[PBEsol] Si(110) covered with hydrogen except at the reacting site, band of the rock of SiH3 bonded to Si (2 modes per cell) at the reacting site after the step Si2H6(g) → Si2H5* + H* (at two bonded surface atoms (bare Si and bare Ge)), supercell cross-section 1.3 nm² (remark: not checked against measurements; the product may have lower forms): IR intensity per cell with the field normal to the surface = 7.6 km/mol
[r2SCAN+rVV10] alpha-cristobalite SiO2 (101) surface carrying 4.9 × 10¹⁴ single silanols/cm², band of the rock of CH3 bonded to C (mixed with the Si-O stretch of O bonded to Mo and Si; Mo-O stretch of O bonded to Mo and Si; the lower in wavenumber of 2 such; one mode per cell) at the reacting site after the step O-MoCl4* + AlEt3 → O-MoEtCl3* + AlEt2Cl (earlier: MoCl5 binds at O-H and loses Cl as HCl), supercell cross-section 1.6 nm² (remark: not checked against measurements; the product may have lower forms): IR intensity per cell with the field normal to the surface = 210 km/mol
[PBEsol] β-Si3N4(0001) with surface densities of 6.0 nm⁻² for NH2 and 6.0 nm⁻² for NH, band of the N-H stretch of weakly hydrogen-bonded NH bonded to two Si (one mode per cell) at the reacting site before the step N-HfCl3* + N2H4 → N-HfCl2(NHNH2)* + HCl (earlier: HfCl4 binds at N-H and loses Cl as HCl), supercell cross-section 1.5 nm² (remark: not checked against measurements): IR intensity per cell with the field normal to the surface = 13 km/mol
[r2SCAN+rVV10] amorphous InGaZnO4 with 6.9 OH per nm², band of the Ga-O stretch of OH bonded to Ga (the higher in wavenumber of 2 such; one mode per cell) at the reacting site before the step O-H* + SiMe3(NMe2) → O-SiMe3* + HNMe2, 1.2 nm² cell (remark: not checked against measurements; one small patch, and a learned potential made the glass): IR intensity per cell with the field normal to the surface = 22 km/mol
[PBEsol] (2×1)-reconstructed Ge(100) surface with each dimer capped by one SH and one H and all SH on the same side of the row, band of the S-H stretch of weakly hydrogen-bonded SH bonded to Ge (one mode per cell) at the reacting site before the step S-H* + SiMe3(NMe2) → S-SiMe3* + HNMe2, supercell cross-section 1.3 nm² (remark: not checked against measurements; rough, from few k-points): in-plane IR intensity per cell (x + y) = 260 km/mol
[r2SCAN+rVV10] Mo(110) (clean), band of the bend of CH bonded to two C and Co (mixed with the C-C stretch of CH bonded to two C and Co; the 3rd highest in wavenumber of 6 such; 2 modes per cell) at the reacting site after the step CoCp(CO)2 → Co(C5H5)(CO)* + CO*, supercell cross-section 1.1 nm² (remark: not checked against measurements; the product may have lower forms): IR intensity per cell with the field normal to the surface = 0.1 km/mol